DFT results

When Ba2PF(0001) (R-3m, No. 166) is calculated with band alignment in G0W0 (on r2SCAN's bands), the IP (G0W0) is 3.23 eV and the G0W0 electron affinity of the most stable surface is 1.14 eV.

We ran the study of doping limits (r2SCAN+rVV10, against HSE06's band edges) on Ga2ZrSe2S2 (R3m, No. 160) and found that its n-type doping limit below the conduction band minimum is -1.13 eV.

When Ta2V4O9 (P-3c1) is calculated with r2SCAN, the G is 68 GPa and the Young modulus is 182 GPa.

We ran r2SCAN+rVV10 on KLiSr2(O2)F4 (Cmc21, No. 36) and found that its net magnetic moment μ is 0.00 Bohr magnetons per atom.